Computed values

* GeO2 (Pccn): GGA-PBEsol reciprocal of the direction-averaged inverse hole effective mass 2.714 m₀